| formula | system | theory | result |
|---|---|---|---|
| GeBiSbSe4 | sheet | DFT (PBE) | theoretical smallest direct gap 1.028 eV |
| B1 HfN | +1.2% biaxial strain in the (111) plane | DFT (PBE) | density of states within about 0.2 eV of the Fermi level 0.304 states/eV per atom; mean Fermi velocity 10.74 10⁵ m/s; mean in-plane stress, positive in tension 5.019 GPa |